According to r2SCAN, Pt8Te in I4/mmm has a Fermi-level density of states of 0.94 per eV per atom.
According to r2SCAN+rVV10, LiAgHgI4 in I-4 has an elastic modulus c16 of -0.4 GPa.
At the HSE06 level, K2CuTe2 in C2/m shows a computed band gap Eg of 0.00 eV.
At the r2SCAN level, CsTlPb in Cm shows a dip position in the reflection spectrum of 740 nm and a R at the reflectance dip of 40 %.
At the HSE06 level, (H5O2)2(SeO4) in P-421c shows a computed Eg^dir of 6.50 eV and a computed band gap including spin-orbit coupling of 6.50 eV.
According to r2SCAN+rVV10, C9H12N4O2S in C2/m has a nitrogen 2p occupation number per atom of 3.7, an occupied N 2p band center relative to the valence band maximum of -5.24 eV, a sulfur 3p occupation number per atom of 4.3 and an occupied S 3p band center relative to the valence band maximum of -1.32 eV.
At the r2SCAN level, CoCu in R-3m shows a plasma energy of 5.88 eV, an rms electron group velocity at EF of 5.61 ×10⁵ m/s, a ρ·λ of 8.36 ×10⁻¹⁶ Ω m², a minimum plasma energy ħω_p of 4.67 eV, a highest plasma frequency ωp in any direction of 6.40 eV and an electrical resistivity times electron mean free path (ρ·λ) for transport along the best axis of 7.20 ×10⁻¹⁶ Ω m².
At the r2SCAN level, Cs2Sr(TeO3)2 in R-3m shows a minimum Te–O interatomic distance of 1.86 angstrom, a minimum Sr–O interatomic distance of 2.54 angstrom and a minimum Cs–O interatomic distance of 3.14 angstrom.
At the r2SCAN level, MnCo5 in P4/mmm shows a dip position in the reflection spectrum of 520 nm and a R at the reflectance dip of 53 %.
At the r2SCAN level, Sc2CoPdC in P4/mmm shows a logarithmic volume derivative of the magnetic moment of 2.72 and a bulk modulus of 135 GPa.
At the r2SCAN+rVV10 level, K2CeYS4 in P2/m shows an effective density of states at the valence band edge at 300 K of 1.4e+21 cm⁻³, a splitting between the top valence band and the next same-spin band of 2.01 eV and an absolute VBM↑–VBM↓ separation of 2.04 eV.
At the r2SCAN+rVV10 level, LaAcBiN in P4/nmm shows a mean atoms-in-molecules (AIM) charge on La of 1.75 e, a mean atoms-in-molecules (AIM) charge on Ac of 1.77 e, a mean atoms-in-molecules (AIM) charge on Bi of -1.70 e and a mean atoms-in-molecules (AIM) charge on N of -1.82 e.
According to r2SCAN+rVV10, Na2BaH4 in Cmcm has an energy above the convex hull of 64 meV atom⁻¹, an E_coh of 2.37 eV atom⁻¹ and a ρ_calc of 2.72 g/cm3.
According to r2SCAN, Ru2MnAl in P4/mmm has an avg. Bader vol. (Ru) of 19.0 Å3, an avg. Bader vol. (Mn) of 9.9 Å3 and an avg. Bader vol. (Al) of 5.0 Å3.
According to r2SCAN+U, CoAlTeO6 in C2/c has a cobalt 3d occupation number per atom of 6.7, an occupied Co 3d band center relative to the valence band maximum of -4.91 eV, an aluminum 3p occupation number per atom of 0.6, an occupied Al 3p band center relative to the valence band maximum of -4.07 eV, a tellurium 5s occupation number per atom of 0.7 and an occupied Te 5s band center relative to the valence band maximum of -9.69 eV.
At the r2SCAN level, TiCrAs in P-62m shows an elastic modulus c11 of 198 GPa, an elastic modulus c12 of 37.7 GPa, an elastic modulus c13 of 97.2 GPa, an elastic modulus c33 of 224 GPa and an elastic modulus c44 of 85.2 GPa.